RPBE predicts that Mg₂SnSiO₆ (R3) (remark: doubtful) has a directionally averaged hole effective mass (harmonic mean) of 2.151 m0.

DFT (r2SCAN) gives a neutral missing Mg atom in half-Heusler MgCuSn (calculated in a cell of 24 atoms) a mean outward displacement of first-shell atoms from the defect site of -0.007 Å and a maximum host-atom displacement Δr_max of 0.037 Å.

hybrid DFT (HSE06) predicts that RuPtGeSi (001) (P2₁) (9.9 Å thin film) has a computed E_gap of 0.00 eV.

DFT-PBE predicts that FeNiB₂ (010) (P2₁/m) (7.5 Å thin film) (remark: doubtful: it includes the strain energy of another functional's geometry) has a surface formation energy of 2.92 J/m².

DFT-PBEsol gives the (100) surface of HfWNi4 (C2/m) (7.8 Å film) a surface formation energy of 2.62 J/m².

DFT-PBEsol gives a Se dopant on a Sb site (site 3 of 4) in Al₃AsSb₂ (P3m1) (1 in every 12 substituted) (remark: doubtful) a total spin magnetic moment of the cell of 0.346 μB and a largest on-site spin moment of 0.010 μB.

DFT-PBE predicts that Ru (Fm-3m) has an electronic DOS in a window of about ±0.2 eV centered on the Fermi energy of 1.057 states/eV per atom and a mean carrier speed at the Fermi energy of 6.962 10⁵ m/s.

MACE-MPA-0 (machine-learned potential) gives neutral interstitial O in wurtzite aluminium arsenide (Al-rich environment, 36 atoms per supercell) a defect formation enthalpy ΔH_f of -1.70 eV.